Simulation summary

| Crystal | Space group | Case | Functional | Remark | Result |
|---|---|---|---|---|---|
| monoclinic Li2MgY3S6 | C2/m | - | r2SCAN-L | doubtful: the cell isn't fully relaxed | N(E) within ~0.4 eV of E_F 0.236 states/eV per atom |
| trigonal Hf4S4Se3Te | P3m1 | - | rev-vdW-DF2 | - | N(E) within ~0.4 eV of E_F 0.191 states/eV per atom |
| Sn5Ge10Pb | P3m1 | - | rMS-RPBEl | - | N(E) within ~0.4 eV of E_F 0.120 states/eV per atom |
| monoclinic TiVRh | P2/c | +3% equibiaxial strain in (001), other strain components zero | HSE06 | - | N(E) within ~0.4 eV of E_F 0.635 states/eV per atom; ΔE vs. the undeformed cell 32.38 meV per atom; mean in-plane stress (negative in compression) 11.29 GPa |
| monoclinic MoWO5 | C2/c | - | vdW-DF-cx | - | N(E) within ~0.4 eV of E_F 0.460 states/eV per atom |
| hexagonal Hf4AlC3 | P6_3/mmc | ε_biax = -1% in the (11-20) plane | MS-PBEl | - | N(E) within ~0.4 eV of E_F 0.214 states/eV per atom |
| Co3RuAg6Cu6 | Pm | - | HSE06 | - | N(E) within ~0.4 eV of E_F 0.289 states/eV per atom; spin polarization ratio near the Fermi energy -18.54 %; maximum local spin moment 2.304 μB |
| orthorhombic CoIn2 | Fddd | at 5 gigapascals | r²SCAN | - | N(E) within ~0.4 eV of E_F 0.834 states/eV per atom |
| tetragonal Zr4Ti4CdAg3 | I4mm | - | SOGGA | - | N(E) within ~0.4 eV of E_F 0.915 states/eV per atom |
| tetragonal Ti8Fe6IrPt | I4/mmm | -3% equibiaxial strain in (110), other strain components zero | r²SCAN | - | N(E) within ~0.4 eV of E_F 0.705 states/eV per atom; mean in-plane stress (negative in compression) -16.83 GPa |
| ZrTi2SnTe8 | P2 | - | r2SCAN+rVV10 | - | N(E) within ~0.4 eV of E_F 0.401 states/eV per atom |
| trigonal Mn2FePt9 | P-3m1 | - | HSE06 | - | N(E) within ~0.4 eV of E_F 0.420 states/eV per atom; spin polarization ratio near the Fermi energy 11.24 %; maximum local spin moment 4.334 μB |
| tetragonal V4MoGe3 | I4/mcm | - | HSE06 | - | N(E) within ~0.4 eV of E_F 0.448 states/eV per atom |
| L12 PuAl3 | - | +4.5% equibiaxial strain in (001), other strain components zero | vdW-DF-cx+SOC | - | N(E) within ~0.4 eV of E_F 1.194 states/eV per atom; maximum local spin moment 4.704 μB; max. abs. orbital moment on a single atom 2.052 μB |
| IrAlO4 | Pmmn | - | r²SCAN | - | N(E) within ~0.4 eV of E_F 0.321 states/eV per atom; energy difference ΔE with respect to the I41md ordered configuration 3.767 meV per atom |
| orthorhombic Sc3CoAg2 | Cmmm | ε_biax = +1.2% in the (001) plane | r2SCAN+rVV10 | - | N(E) within ~0.4 eV of E_F 0.714 states/eV per atom; ΔE vs. the undeformed cell 1.952 meV per atom; mean in-plane stress (negative in compression) 1.521 GPa |
| orthorhombic NiGaSe2 | Pmm2 | - | r²SCAN | - | N(E) within ~0.4 eV of E_F 0.628 states/eV per atom; energy difference ΔE with respect to the I-42d ordered configuration -6.571 meV per atom |
| trigonal WMo2TiSe8 | P3m1 | - | optB86b-vdW | - | N(E) within ~0.4 eV of E_F 0.180 states/eV per atom |
| monoclinic HfMoZr4N6 | Pm | ε = +2.4% along [001], all other strain components zero | HLE17 | - | N(E) within ~0.4 eV of E_F 0.362 states/eV per atom |
| monoclinic Tl4Sb3PS4 | Cm | - | PBEsol | - | N(E) within ~0.4 eV of E_F 0.202 states/eV per atom |
| orthorhombic Pd5Ni7 | Cmmm | fixed Co5Ni7 cell | r²SCAN | - | N(E) within ~0.4 eV of E_F 1.050 states/eV per atom; spin polarization ratio near the Fermi energy -69.04 %; G_Hill 128.0 GPa; polycrystalline Young's modulus (Hill) 349.7 GPa; maximum local spin moment 0.846 μB; ν (Hill average) 0.366 |
| orthorhombic U4B3C5 | Pmm2 | ε = +3.6% along [100], all other strain components zero | r²SCAN | - | N(E) within ~0.4 eV of E_F 1.252 states/eV per atom; ΔE vs. the undeformed cell 13.90 meV per atom; σ (uniaxial, tension positive) 9.987 GPa |
| orthorhombic Cd4N2Se | Cmcm | fixed Ca4N2Se cell | LDA | - | N(E) within ~0.4 eV of E_F 0.169 states/eV per atom |
| orthorhombic In7AlSb8 | Pmm2 | uniaxially strained by -3% along [001] | r²SCAN | doubtful: the cells may differ in a second way, such as a distortion that only some of them made, so their differences needn't come from the stated change | N(E) within ~0.4 eV of E_F 0.374 states/eV per atom; ΔE vs. the undeformed cell 0.347 meV per atom; σ (uniaxial, tension positive) -1.880 GPa |